DFT results

[OFR2] BaAg2MnS4 (I222, No. 23): DOS within ~0.2 eV of E_F = 0.367 states/eV per atom, spin polarization ratio near the Fermi energy = 83.39 %, highest spin moment of any atom = 2.994 μ_B
[PET-MAD-S 1.6 (machine-learned potential)] SrGeF (R-3m, No. 166): bulk modulus = 60 GPa